Computed values

With PBEsol on HSE06 geometries, we obtain for the (Ca_{Al} + O_{N}) complex in wurtzite AlN (charge +1, spin 1/2, about C1 symmetry, nucleus: Ca with 4 N at 2.16 to 2.86 Å and 1 O at 2.20 Å, part of the defect, 2.22 Å from the atom with the most spin) a quadrupole coupling eQVzz/h of ⁴³Ca of -2.59 MHz and a net spin on the atom (in its Voronoi cell) of 0.047 electrons. With r²SCAN, we obtain for AlAs (F-43m) with O on 3.12% of the As sites (6.8×10²⁰ cm⁻³) (periodic array of neutral dopants, at the undoped r2SCAN lattice, a competing form, site symmetry -43m) (remark: not checked against measurements) an energy relative to the preferred form with site symmetry 3m of 0.54 eV, a mean nearest-neighbor distance of O of 2.118 Å, a displacement of O from the lattice site of 0.00 Å and a magnetic moment per dopant of 0.78 μB. With r²SCAN, we obtain for an O atom (bonded to 4 In; 3.98 Å from the defect) at interstitial H (charge -1; as a hydroxyl; nearest metals In at 2.6 Å, In at 2.7 Å, Ga at 2.7 Å, In at 2.8 Å and In at 3.0 Å) in amorphous In-Ga-Zn-O (In:Ga:Zn = 2:1:2) (remark: not checked against measurements; a learned potential made the glass; it may ionize in a larger cell; metals trap two of the electrons, and in HSE06 such forms are almost never as stable as charge +1; includes a lasting rearrangement of the glass; without the cell's charged background, about 0.2 eV higher per unit of positive charge; with the core hole its sign may differ) an initial-state O 1s binding-energy shift (relative to its element's mean in the defect-free film) of 0.13 eV and an initial-state O 1s binding-energy shift (relative to the same atom without the defect) of 0.27 eV. With r²SCAN, we obtain for the (In_{C} + V_{C}) complex in C (Fd-3m) (in the lowest form on its migration path) (remark: depends on the cell's size; this method missed its lab check) a lowest principal value of the elastic dipole (positive if it expands the crystal) (charge -2, Fermi level at the valence band top) of 5.8 eV, a middle principal value of the elastic dipole (positive if it expands the crystal) (charge -2, Fermi level at the valence band top) of 41.0 eV and a highest principal value of the elastic dipole (positive if it expands the crystal) (charge -2, Fermi level at the valence band top) of 48.0 eV.